Computed values

According to r2SCAN, AlRuO<sub>4</sub> in P2<sub>1</sub>/c (evaluated at temperature T = 600 K) has a frequency below which heat is carried (50%) of 113 cm-1 and a frequency below which heat is carried (90%) of 294 cm-1.
At the r2SCAN level, LiScPdGe in F-43m (evaluated at temperature T = 300 K) shows a frequency below which heat is carried (50%) of 66 cm-1 and a frequency below which heat is carried (90%) of 121 cm-1.
According to r2SCAN+rVV10, fluorite-type SrCl2 in Fm-3m (at 300 K) has a frequency below which heat is carried (50%) of 68 cm-1 and a frequency below which heat is carried (90%) of 156 cm-1.
According to r2SCAN, MgB<sub>4</sub> in Pnma (evaluated at temperature T = 300 K) has a frequency below which heat is carried (50%) of 153 cm-1 and a frequency below which heat is carried (90%) of 463 cm-1.
According to r2SCAN, AgCr<sub>2</sub>S<sub>4</sub> in Fd-3m (evaluated at temperature T = 600 K) has a frequency below which heat is carried (50%) of 40 cm-1 and a frequency below which heat is carried (90%) of 145 cm-1.
According to r2SCAN, Ta3B2 in P4/mbm (at 600 K) has a frequency below which heat is carried (50%) of 130 cm-1 and a frequency below which heat is carried (90%) of 181 cm-1.
At the r2SCAN+U level, NaMnSi<sub>2</sub>O<sub>6</sub> in C2/c (evaluated at temperature T = 600 K) shows a frequency below which heat is carried (50%) of 89 cm-1 and a frequency below which heat is carried (90%) of 409 cm-1.
According to r2SCAN+rVV10, Sr<sub>4</sub>SiP<sub>4</sub> in P4<sub>2</sub>/nmc (evaluated at temperature T = 300 K) has a frequency below which heat is carried (50%) of 40 cm-1 and a frequency below which heat is carried (90%) of 89 cm-1.
According to r2SCAN, rock-salt ScN (evaluated at temperature T = 300 K) has a frequency below which heat is carried (50%) of 171 cm-1 and a frequency below which heat is carried (90%) of 376 cm-1.
According to r2SCAN, Sm<sub>3</sub>CuSiS<sub>7</sub> in P6<sub>3</sub> (evaluated at temperature T = 300 K) has a frequency below which heat is carried (50%) of 41 cm-1 and a frequency below which heat is carried (90%) of 101 cm-1.
At the r2SCAN+rVV10 level, Rb<sub>2</sub>SnAs<sub>2</sub> in Ibam (evaluated at temperature T = 300 K) shows a frequency below which heat is carried (50%) of 30 cm-1 and a frequency below which heat is carried (90%) of 182 cm-1.
According to r2SCAN+rVV10, BaLa<sub>2</sub>S<sub>4</sub> in Pnma (evaluated at temperature T = 300 K) has a frequency below which heat is carried (50%) of 41 cm-1 and a frequency below which heat is carried (90%) of 101 cm-1.
According to r2SCAN, Ga<sub>2</sub>GeO<sub>4</sub>F<sub>2</sub> in Pnma (evaluated at temperature T = 300 K) has a frequency below which heat is carried (50%) of 63 cm-1 and a frequency below which heat is carried (90%) of 135 cm-1.
At the r2SCAN+rVV10 level, Y4AgBiS8 in R3m (at 600 K) shows a frequency below which heat is carried (50%) of 28 cm-1 and a frequency below which heat is carried (90%) of 119 cm-1.
According to r2SCAN+U+rVV10, NiCo<sub>3</sub>O<sub>8</sub> in R-3m (evaluated at temperature T = 600 K) has a frequency below which heat is carried (50%) of 129 cm-1 and a frequency below which heat is carried (90%) of 306 cm-1.
According to r2SCAN, wurtzite AlP in P63mc (at 600 K) has a frequency below which heat is carried (50%) of 108 cm-1 and a frequency below which heat is carried (90%) of 207 cm-1.
At the r2SCAN level, Zn<sub>4</sub>BeS<sub>5</sub> in I-4m2 (evaluated at temperature T = 600 K) shows a frequency below which heat is carried (50%) of 50 cm-1 and a frequency below which heat is carried (90%) of 107 cm-1.
According to r2SCAN+rVV10, Ca2CuO2Br2 in I4/mmm (at 300 K) has a frequency below which heat is carried (50%) of 66 cm-1 and a frequency below which heat is carried (90%) of 285 cm-1.
At the r2SCAN+U level, LuWO4 in P2/c (at 300 K) shows a frequency below which heat is carried (50%) of 60 cm-1 and a frequency below which heat is carried (90%) of 234 cm-1.
According to r2SCAN, BaZn<sub>2</sub>(AsO<sub>4</sub>)<sub>2</sub> in R-3 (evaluated at temperature T = 300 K) has a frequency below which heat is carried (50%) of 51 cm-1 and a frequency below which heat is carried (90%) of 190 cm-1.
According to r2SCAN+U, NiGaF<sub>6</sub> in R-3 (evaluated at temperature T = 600 K) has a frequency below which heat is carried (50%) of 84 cm-1 and a frequency below which heat is carried (90%) of 279 cm-1.
At the r2SCAN+rVV10 level, KScTeSe in R3m (evaluated at temperature T = 300 K) shows a frequency below which heat is carried (50%) of 65 cm-1 and a frequency below which heat is carried (90%) of 140 cm-1.
According to r2SCAN, perovskite CsCdF3 (T/K = 300) has a frequency below which heat is carried (50%) of 75 cm-1 and a frequency below which heat is carried (90%) of 167 cm-1.
At the r2SCAN level, ZnGeN<sub>2</sub> in P2<sub>1</sub>/c (evaluated at temperature T = 300 K) shows a frequency below which heat is carried (50%) of 61 cm-1 and a frequency below which heat is carried (90%) of 123 cm-1.
According to r2SCAN, ordered Cd<sub>0.2</sub>Zn<sub>0.8</sub>Se in I-4m2 (evaluated at temperature T = 300 K) has a frequency below which heat is carried (50%) of 37 cm-1 and a frequency below which heat is carried (90%) of 95 cm-1.
According to r2SCAN, Ca<sub>2</sub>CuRuO<sub>6</sub> in P2<sub>1</sub>/c (evaluated at temperature T = 300 K) has a frequency below which heat is carried (50%) of 81 cm-1 and a frequency below which heat is carried (90%) of 202 cm-1.
At the r2SCAN+rVV10 level, ordered Ba<sub>0.5</sub>Sr<sub>0.25</sub>Ca<sub>0.25</sub>Se in P2/m (evaluated at temperature T = 300 K) shows a frequency below which heat is carried (50%) of 46 cm-1 and a frequency below which heat is carried (90%) of 99 cm-1.
At the r2SCAN level, MgCr4Se8 in F-43m (at 600 K) shows a frequency below which heat is carried (50%) of 32 cm-1 and a frequency below which heat is carried (90%) of 84 cm-1.
At the r2SCAN level, LaO<sub>2</sub> in P-1 (evaluated at temperature T = 300 K) shows a frequency below which heat is carried (50%) of 53 cm-1 and a frequency below which heat is carried (90%) of 141 cm-1.
According to r2SCAN, Dy3CuSnSe7 in P63 (T/K = 600) has a frequency below which heat is carried (50%) of 28 cm-1 and a frequency below which heat is carried (90%) of 91 cm-1.
According to r2SCAN, K2Ta4O11 in R-3c (at 300 K) has a frequency below which heat is carried (50%) of 75 cm-1 and a frequency below which heat is carried (90%) of 326 cm-1.
According to r2SCAN+U, CoZrSbO<sub>6</sub> in P4<sub>2</sub>nm (evaluated at temperature T = 300 K) has a frequency below which heat is carried (50%) of 77 cm-1 and a frequency below which heat is carried (90%) of 222 cm-1.